DFT results

Compound & Symmetry & System & Method & Result & experiment \\
\hline
YGeO$_{3}$ & P2$_{1}$/c & - & r²SCAN & density 4.83 g/cm³; energy above competing phases 178 meV/atom; cohesive energy 5.97 eV/atom & - \\
Os$_{2}$Na$_{3}$Sb$_{5}$ & Pc & NSP calculation & r²SCAN & density 7.38 g/cm³; cohesive energy 3.38 eV/atom & - \\
Fe$_{8}$Nb$_{3}$Sc & R3m & - & r²SCAN & density 7.69 g/cm³; energy above competing phases 8 meV/atom; cohesive energy 5.11 eV/atom; states at Fermi level 0.79 per eV per atom & - \\
KNaBaMgI6 & Cc & - & r²SCAN & density 3.68 g/cm³; energy above competing phases 33 meV/atom; cohesive energy 2.92 eV/atom & - \\
SnPb$_{7}$Te$_{8}$ & Fm$\bar{3}$m & - & r2SCAN+rVV10 & density 7.93 g/cm³; energy above competing phases 2 meV/atom; cohesive energy 3.29 eV/atom & - \\
Ni$_{7}$Ta$_{2}$Se & P4/nmm & NSP calculation & r2SCAN+rVV10 & density 10.87 g/cm³; cohesive energy 5.67 eV/atom; states at Fermi level 0.538 per eV per atom & - \\
AlO$_{4}$N & P6$_{1}$ & - & r²SCAN & density 1.97 g/cm³; energy above competing phases 43 meV/atom; cohesive energy 4.72 eV/atom & - \\
FeO & C2/c & - & r2SCAN+U & density 5.79 g/cm³ & FeO (cubic, Fm-3m): density = 5700 kg/m³ (298 K) \\